r2SCAN-D4//ωB97X-D3(BJ) gives the exit-channel complex of the protolysis RhCl₃(g) + HI(g) → RhCl₂I(g) + HCl(g) (singlet) (remark: not checked against measurements; a ground state's spin is unsure) a ΔH(298 K) relative to separated reactants of -98.4 kJ/mol.

ωB97M-V//ωB97X-D3(BJ) gives the reactant complex of the gas-phase reaction Hf(CH3)2Cp2 + SiF(OH)(OSiH3)2 → Hf(OSiF(OSiH3)2)(CH3)2Cp + CpH (singlet; second reactant: a molecular model of a silanol beside a fluoride; surface modeled: silica) (remark: not checked against measurements) a ΔH(298 K) relative to separated reactants of -28.6 kJ/mol.

r2SCAN-D4//ωB97X-D3(BJ) gives an intermediate of the gas-phase reaction Hf(CH3O)3Cp + HOSiH2OSiH2OH → Hf(OSiH2OSiH2OH)(CH3O)3 + CpH (singlet, whose only reacting bonds are the old H-O and the new Hf-O and the new H-C; path: direct proton transfer from the second OH; second reactant: a molecular model of a pair of neighbouring silanols; surface modeled: silica) (remark: not checked against measurements) a ΔH(298 K) relative to separated reactants of -71.5 kJ/mol.

ωB97M-V//ωB97X-D3(BJ) gives an intermediate of the gas-phase ligand exchange HfF4 + AlCl3 → HfClF3 + AlCl2F (singlet, with both the old and the new bonds) (remark: not checked against measurements) a ΔH(298 K) relative to separated reactants of -131.6 kJ/mol.

ωB97M-V//ωB97X-D3(BJ) predicts that the pre-reactive complex for gas-phase ligand exchange between RhCl(CO)$_{2}$ and AlH(CH$_{3}$)$_{2}$ to form RhH(CO)$_{2}$ and Al(CH$_{3}$)$_{2}$Cl (multiplicity: singlet) (remark: not checked against measurements) has a ΔH(298 K) relative to separated reactants of -168.7 kJ/mol.

r2SCAN-D4//ωB97X-D3(BJ) gives the reactant complex of the gas-phase protolysis MoH2Cp2 + HI → MoHCp2I + H2 (multiplicity: singlet) (remark: not checked against measurements) a ΔH(298 K) relative to separated reactants of -36.0 kJ/mol.

PBE0-D3(BJ)//ωB97X-D3(BJ) gives the product complex for the gas-phase abstraction reaction MoCl$_{5}$ + SiH$_{3}$ → MoCl$_{4}$ + SiH$_{3}$Cl (triplet state) (remark: not checked against measurements) a ΔH(298 K) relative to separated reactants of -286.3 kJ/mol.

r2SCAN-D4//ωB97X-D3(BJ) gives an intermediate of the gas-phase ligand exchange CoCp(CO)2 + AlH3 → CoH(CO)2 + AlH2Cp (singlet, with both the old and the new bonds) (remark: not checked against measurements) a ΔH(298 K) relative to separated reactants of 1.5 kJ/mol.

r2SCAN-D4//ωB97X-D3(BJ) predicts that the reactant complex of the gas-phase reaction Si(CH3)2(N(CH3)2)2 + Si(OH)(OSiH3)3 → Si(CH3)2(N(CH3)2)(OSi(OSiH3)3) + HN(CH3)2 (singlet; second reactant: a molecular model of a lone silanol; surface modeled: silica) (remark: not checked against measurements) has a ΔH(298 K) relative to separated reactants of -53.8 kJ/mol.

ωB97M-V//ωB97X-D3(BJ) gives the post-reactive complex for Ga(CH$_{3}$)$_{3}$ + BCl$_{3}$ → Ga(CH$_{3}$)$_{2}$Cl + BCl$_{2}$CH$_{3}$ (ligand exchange, gas phase) (multiplicity: singlet) (remark: not checked against measurements) a ΔH(298 K) relative to separated reactants of -129.3 kJ/mol.

PW6B95-D3(BJ)//ωB97X-D3(BJ) predicts that an intermediate of the gas-phase protolysis Ti(N(CH3)2)3Cp + HCl → Ti(N(CH3)2)2CpCl + HN(CH3)2 (singlet, whose only reacting bonds are the old Ti-N and the new H-N, off the path) (remark: not checked against measurements) has a ΔH(298 K) relative to separated reactants of -80.7 kJ/mol.

r2SCAN-D4//ωB97X-D3(BJ) predicts that the product complex of the gas-phase reaction Hf(CH3O)3Cp + HOSiH2OSiH2OH → Hf(OSiH2OSiH2OH)(CH3O)2Cp + CH3OH (singlet; path: direct proton transfer from the second OH; second reactant: a molecular model of a pair of neighbouring silanols; surface modeled: silica) (remark: not checked against measurements) has a ΔH(298 K) relative to separated reactants of -100.8 kJ/mol.

r2SCAN-D4//ωB97X-D3(BJ) gives the reactant complex of the gas-phase protolysis MoCl5 + H2O2 → Mo(OOH)Cl4 + HCl (doublet) (remark: not checked against measurements) a ΔH(298 K) relative to separated reactants of -57.2 kJ/mol.

r2SCAN-D4//ωB97X-D3(BJ) gives the product complex of the gas-phase oxygen transfer RhCl(PF3) + N2O → RhOCl(PF3) + N2 (triplet) (remark: not checked against measurements) a ΔH(298 K) relative to separated reactants of -212.2 kJ/mol.

PW6B95-D3(BJ)//ωB97X-D3(BJ) gives the post-reactive complex for B(CH$_{3}$)$_{3}$ + AlH$_{3}$ → BH(CH$_{3}$)$_{2}$ + AlH$_{2}$(CH$_{3}$) (ligand exchange, gas phase) (multiplicity: singlet) (remark: not checked against measurements) a ΔH(298 K) relative to separated reactants of -118.0 kJ/mol.

PW6B95-D3(BJ)//ωB97X-D3(BJ) predicts that an intermediate of the gas-phase ligand exchange Ir(acac)(CO)2 + SiH2Cl2 → IrCl(CO)2 + SiH2ClOC(CH3)(CHC(CH3)(O)) (singlet, with both the old and the new bonds; acac: acetylacetonate) (remark: not checked against measurements) has a ΔH(298 K) relative to separated reactants of 81.0 kJ/mol.